We ran LC-ωPBE-D3(BJ)/SMD//B3LYP-D4 on the aqueous cleavage of the Si-O bond of Si(CH=CH2)(CH3)2-OSiH3 (a cluster model of a silylated oxide or low-k film) by HF2⁻ (3 further explicit waters, etchant at 1 mol/L, an alternative to the lowest path found, direct path with no adduct) (remark: this method missed its lab check) and found that its activation free energy at 25 °C (largest rise from the reactants or any earlier minimum) is 83.5 kJ/mol.
We ran ωB97M-V/SMD//B3LYP-D4 on SiF3–N(CH3)2 + H3O⁺(aq) (Si–N acid hydrolysis, SiCN cluster model) (3 further explicit waters, etchant at 1 mol/L, an alternative to the lowest path found, associative path) (remark: this method missed its lab check; ωB97M-V's Si-N barriers are far below those from measured etch rates) and found that its activation free energy at 25 °C (largest rise from the reactants or any earlier minimum) is 60.9 kJ/mol.
When the aqueous cleavage of the Ge-Si bond of Ge(OH)-Si at a corner of a ten-atom cage cut from silicon and capped with H, as on a (111) face, with Si elsewhere (a cluster model of SiGe) by OH⁻ (3 further explicit waters, etchant at 1 mol/L, associative path) is calculated with ωB97M-V/C-PCM//B3LYP-D4 (remark: this method missed its lab check; ωB97M-V's barriers for Ge and SiGe are far above those from measured etch rates), the activation free energy at 25 °C (largest rise from the reactants or any earlier minimum) is 92.2 kJ/mol and the log10 k (Eyring, per bond, k in s⁻¹, 25 °C, 1 M etchant) is -3.4.
When the aqueous oxidation of the Ge-Si bond of Ge(OH)2-Si on an edge of a ten-atom cage cut from silicon and capped with H, as on a (100) face, with Si elsewhere (a cluster model of SiGe) by peracetic acid (3 further explicit waters, etchant at 1 mol/L, multistep oxidation) is calculated with PBE0-D3(BJ)/SMD//B3LYP-D4 (remark: this method missed its lab check; ωB97M-V's barriers for Ge and SiGe are far above those from measured etch rates), the activation free energy at 25 °C (largest rise from the reactants or any earlier minimum) is 91.4 kJ/mol and the log10 k (Eyring, per bond, k in s⁻¹, 25 °C, 1 M etchant) is -3.2.
When Si–N bond cleavage by H2O, aided by H2PO4⁻(aq), in the Si(OH)3-NH2 cluster model of silicon nitride (3 further explicit waters, etchant at 1 mol/L, an alternative to the lowest path found, associative path) is calculated with PBE0-D3(BJ)/SMD//B3LYP-D4 (remark: this method missed its lab check; ωB97M-V's Si-N barriers are far below those from measured etch rates), the activation free energy at 25 °C (largest rise from the reactants or any earlier minimum) is 26.7 kJ/mol.
When the aqueous cleavage of the Si-O bond of Si(OSi(OH)3)2F-OSi(OH)3 (a cluster model of SiO2) by OH⁻ (3 further explicit waters, etchant at 1 mol/L, an alternative to the lowest path found, associative path) is calculated with ωB97M-V/C-PCM//B3LYP-D4 (remark: this method missed its lab check), the activation free energy at 25 °C (largest rise from the reactants or any earlier minimum) is 59.2 kJ/mol.
When Si nitride Si-N scission by H3PO4 (Si(NH2)3-NH2 cluster, aqueous phase) (no further explicit waters, etchant at 1 mol/L, an alternative to the lowest path found, associative path) is calculated with DLPNO-CCSD(T)/CBS//B3LYP-D4 plus ωB97M-V/SMD solvation (remark: this method missed its lab check; ωB97M-V's Si-N barriers are far below those from measured etch rates), the activation free energy at 25 °C (largest rise from the reactants or any earlier minimum) is 36.1 kJ/mol.
When Hf-O bond breaking by aqueous HF/H3O⁺ etchant in the Hf(OSiH3)2(OH)-OSiH3 cluster model of Hf silicate (3 further explicit waters, etchant at 1 mol/L, its parts already together, an alternative to the lowest path found, a path on which the metal first binds the new group) is calculated with r2SCAN-D4/SMD//B3LYP-D4 (remark: this method missed its lab check; the metal has fewer neighbors than in many solids, so may react far more easily than its film; the metal may hold too few waters; ωB97M-V's barriers on metals are below measured ones; forms with a further bridge, which can be much lower, were left out), the activation free energy at 25 °C (largest rise from the reactants or any earlier minimum) is 36.0 kJ/mol.
When Sn–O bond cleavage in Sn(OH)3-OSn(OH)3 (a cluster model of SnO2) by H3PO4 in aqueous solution (no further explicit waters, etchant at 1 mol/L, an alternative to the lowest path found, a path on which the metal first binds the new group) is calculated with LC-ωPBE-D3(BJ)/SMD//B3LYP-D4 (remark: this method missed its lab check; the metal has fewer neighbors than in many solids, so may react far more easily than its film; the metal may hold too few waters; ωB97M-V's barriers on metals are below measured ones; forms with a further bridge, which can be much lower, were left out), the activation free energy at 25 °C (largest rise from the reactants or any earlier minimum) is 47.8 kJ/mol.
When Si(OH)2F-CH2SiH3 Si-C bond oxidation by peracetic acid (PAA) in water, cluster model of SiC or SiCO (3 further explicit waters, etchant at 1 mol/L, an alternative to the lowest path found, multistep oxidation) is calculated with LC-ωPBE-D3(BJ)/SMD//B3LYP-D4 (remark: this method missed its lab check), the activation free energy at 25 °C (largest rise from the reactants or any earlier minimum) is 179.1 kJ/mol.
We ran r2SCAN-D4/SMD//B3LYP-D4 on the aqueous cleavage of the Ge-Si bond of Ge(OH)3-SiH3 (a cluster model of SiGe) by HF2⁻ with NH4⁺ (3 further explicit waters, etchant at 1 mol/L, its parts already together, an alternative to the lowest path found, associative path) (remark: this method missed its lab check; ωB97M-V's barriers for Ge and SiGe are far above those from measured etch rates) and found that its activation free energy at 25 °C (largest rise from the reactants or any earlier minimum) is 153.6 kJ/mol.
When the aqueous cleavage of the Si-N bond of Si(OSiH3)2(NH2)-NHSiH3 (a cluster model of silicon oxynitride) by H3PO4 with H3O⁺ (3 further explicit waters, etchant at 1 mol/L, its parts already together, associative path) is calculated with LC-ωPBE-D3(BJ)/SMD//B3LYP-D4 (remark: this method missed its lab check; probably overstates the barrier, as another protonated group would leave first; ωB97M-V's Si-N barriers are far below those from measured etch rates), the activation free energy at 25 °C (largest rise from the reactants or any earlier minimum) is 23.7 kJ/mol and the log10 of the pseudo-first-order Eyring rate constant per bond in s⁻¹ at 25 °C and 1 mol/L preassociated etchant is 8.6.
We ran ωB97M-V/C-PCM//B3LYP-D4 on the aqueous cleavage of the Ge-H bond of Ge(GeH3)3-H (a cluster model of germanium) by acid hydrolysis with H3O⁺ (3 further explicit waters, etchant at 1 mol/L, direct path with no adduct) (remark: this method missed its lab check; ωB97M-V's barriers for Ge and SiGe are far above those from measured etch rates) and found that its activation free energy at 25 °C (largest rise from the reactants or any earlier minimum) is 156.3 kJ/mol and its log10 k (Eyring, per bond, k in s⁻¹, 25 °C, 1 M etchant) is -14.6.
When Si-C scission of Si(OH)3-CF3 by HF2⁻ in water, modelling a low-k film before or after plasma exposure (3 further explicit waters, etchant at 1 mol/L, associative path) is calculated with PBE0-D3(BJ)/SMD//B3LYP-D4 (remark: this method missed its lab check), the activation free energy at 25 °C (largest rise from the reactants or any earlier minimum) is 67.7 kJ/mol and the log10 k (Eyring, per bond, k in s⁻¹, 25 °C, 1 M etchant) is 0.9.
We ran LC-ωPBE-D3(BJ)/SMD//B3LYP-D4 on the aqueous oxidation of the Si-Sb bond of SiH2(OH)-SbH2 (a cluster model of antimony-doped silicon) by H2SO5 (3 further explicit waters, etchant at 1 mol/L, its parts already together, an alternative to the lowest path found, multistep oxidation) (remark: this method missed its lab check) and found that its activation free energy at 25 °C (largest rise from the reactants or any earlier minimum) is 90.5 kJ/mol.
We ran PBE0-D3(BJ)/SMD//B3LYP-D4 on the aqueous SiF3-OSiH3 + H2O2 reaction (Si–O cleaved, etchant O–O bond preserved, SiO2 cluster model) (3 further explicit waters, etchant at 1 mol/L, associative path) (remark: this method missed its lab check) and found that its activation free energy at 25 °C (largest rise from the reactants or any earlier minimum) is 64.2 kJ/mol and its log10 k (Eyring, per bond, k in s⁻¹, 25 °C, 1 M etchant) is 1.6.